Within r2SCAN, TlPO4 (space group No. 63) is found to have an RMS atomic displacement (O, a axis, 298 K) of 0.111 angstrom, a root mean square displacement (RMSD) of O along the crystallographic b axis at 298 K of 0.112 angstrom and a 298 K rms displacement ⟨u_c²⟩^(1/2) of oxygen atoms of 0.097 angstrom.
Within r2SCAN+rVV10, AlPTe4 (space group No. 112) is found to have a 298 K rms displacement ⟨u_c²⟩^(1/2) of aluminum atoms of 0.142 angstrom, a r.m.s. amplitude of thermal vibration of Al transverse to the c-axis at T = 298 K of 0.141 angstrom, a 298 K rms displacement ⟨u_c²⟩^(1/2) of phosphorus atoms of 0.130 angstrom, a r.m.s. amplitude of thermal vibration of P transverse to the c-axis at T = 298 K of 0.143 angstrom, a 298 K rms displacement ⟨u_c²⟩^(1/2) of tellurium atoms of 0.146 angstrom and a r.m.s. amplitude of thermal vibration of Te transverse to the c-axis at T = 298 K of 0.152 angstrom.
CaPdAsO6 (space group No. 149) was studied in r2SCAN, where its 298 K rms displacement ⟨u_c²⟩^(1/2) of calcium atoms equals 0.078 angstrom, its r.m.s. amplitude of thermal vibration of Ca transverse to the c-axis at T = 298 K equals 0.089 angstrom, its 298 K rms displacement ⟨u_c²⟩^(1/2) of palladium atoms equals 0.071 angstrom, its r.m.s. amplitude of thermal vibration of Pd transverse to the c-axis at T = 298 K equals 0.059 angstrom, its 298 K rms displacement ⟨u_c²⟩^(1/2) of arsenic atoms equals 0.075 angstrom and its r.m.s. amplitude of thermal vibration of As transverse to the c-axis at T = 298 K equals 0.066 angstrom.
MnInHfS3 (space group No. 63) was studied in r2SCAN, where its RMS atomic displacement (Hf, a axis, 298 K) equals 0.080 angstrom, its root mean square displacement (RMSD) of Hf along the crystallographic b axis at 298 K equals 0.104 angstrom, its 298 K rms displacement ⟨u_c²⟩^(1/2) of hafnium atoms equals 0.086 angstrom, its RMS atomic displacement (S, a axis, 298 K) equals 0.094 angstrom, its root mean square displacement (RMSD) of S along the crystallographic b axis at 298 K equals 0.107 angstrom and its 298 K rms displacement ⟨u_c²⟩^(1/2) of sulfur atoms equals 0.084 angstrom.
Within r2SCAN, Tb3FeAlS7 (space group No. 173) is found to have a 298 K rms displacement ⟨u_c²⟩^(1/2) of sulfur atoms of 0.090 angstrom and a r.m.s. amplitude of thermal vibration of S transverse to the c-axis at T = 298 K of 0.090 angstrom.
Within r2SCAN+rVV10, Ag2MnGaSe4 (space group No. 82) is found to have a 298 K rms displacement ⟨u_c²⟩^(1/2) of silver atoms of 0.196 angstrom, a r.m.s. amplitude of thermal vibration of Ag transverse to the c-axis at T = 298 K of 0.174 angstrom, a 298 K rms displacement ⟨u_c²⟩^(1/2) of manganese atoms of 0.138 angstrom, a r.m.s. amplitude of thermal vibration of Mn transverse to the c-axis at T = 298 K of 0.140 angstrom, a 298 K rms displacement ⟨u_c²⟩^(1/2) of gallium atoms of 0.139 angstrom and a r.m.s. amplitude of thermal vibration of Ga transverse to the c-axis at T = 298 K of 0.134 angstrom.
KHoMo2O8 (space group No. 60) was studied in r2SCAN, where its RMS atomic displacement (Mo, a axis, 298 K) equals 0.082 angstrom, its root mean square displacement (RMSD) of Mo along the crystallographic b axis at 298 K equals 0.093 angstrom, its 298 K rms displacement ⟨u_c²⟩^(1/2) of molybdenum atoms equals 0.105 angstrom, its RMS atomic displacement (O, a axis, 298 K) equals 0.114 angstrom, its root mean square displacement (RMSD) of O along the crystallographic b axis at 298 K equals 0.116 angstrom and its 298 K rms displacement ⟨u_c²⟩^(1/2) of oxygen atoms equals 0.118 angstrom.
V4SiTe4 (space group No. 55) was studied in r2SCAN+rVV10, where its RMS atomic displacement (Te, a axis, 298 K) equals 0.104 angstrom, its root mean square displacement (RMSD) of Te along the crystallographic b axis at 298 K equals 0.105 angstrom and its 298 K rms displacement ⟨u_c²⟩^(1/2) of tellurium atoms equals 0.098 angstrom.
Within r2SCAN, Rb2NbF6 (space group No. 164) is found to have a 298 K rms displacement ⟨u_c²⟩^(1/2) of rubidium atoms of 0.134 angstrom, a r.m.s. amplitude of thermal vibration of Rb transverse to the c-axis at T = 298 K of 0.140 angstrom, a 298 K rms displacement ⟨u_c²⟩^(1/2) of niobium atoms of 0.116 angstrom, a r.m.s. amplitude of thermal vibration of Nb transverse to the c-axis at T = 298 K of 0.105 angstrom, a 298 K rms displacement ⟨u_c²⟩^(1/2) of fluorine atoms of 0.155 angstrom and a r.m.s. amplitude of thermal vibration of F transverse to the c-axis at T = 298 K of 0.169 angstrom.
Within r2SCAN, K2LiAlP2 (space group Ibam) is found to have an RMS atomic displacement (K, a axis, 298 K) of 0.129 angstrom, a root mean square displacement (RMSD) of K along the crystallographic b axis at 298 K of 0.133 angstrom, a 298 K rms displacement ⟨u_c²⟩^(1/2) of potassium atoms of 0.132 angstrom, an RMS atomic displacement (Li, a axis, 298 K) of 0.127 angstrom, a root mean square displacement (RMSD) of Li along the crystallographic b axis at 298 K of 0.134 angstrom and a 298 K rms displacement ⟨u_c²⟩^(1/2) of lithium atoms of 0.130 angstrom.
Within r2SCAN+rVV10, Ag2InGaTe4 (space group No. 82) is found to have a 298 K rms displacement ⟨u_c²⟩^(1/2) of silver atoms of 0.177 angstrom, a r.m.s. amplitude of thermal vibration of Ag transverse to the c-axis at T = 298 K of 0.179 angstrom, a 298 K rms displacement ⟨u_c²⟩^(1/2) of indium atoms of 0.128 angstrom, a r.m.s. amplitude of thermal vibration of In transverse to the c-axis at T = 298 K of 0.136 angstrom, a 298 K rms displacement ⟨u_c²⟩^(1/2) of gallium atoms of 0.122 angstrom and a r.m.s. amplitude of thermal vibration of Ga transverse to the c-axis at T = 298 K of 0.128 angstrom.
Within r2SCAN+rVV10, Ba6Te5Se (space group No. 12) is found to have an RMS atomic displacement (Ba, a axis, 298 K) of 0.114 angstrom, a root mean square displacement (RMSD) of Ba along the crystallographic b axis at 298 K of 0.114 angstrom, a 298 K rms displacement ⟨u_c²⟩^(1/2) of barium atoms of 0.114 angstrom, an RMS atomic displacement (Te, a axis, 298 K) of 0.115 angstrom, a root mean square displacement (RMSD) of Te along the crystallographic b axis at 298 K of 0.115 angstrom and a 298 K rms displacement ⟨u_c²⟩^(1/2) of tellurium atoms of 0.115 angstrom.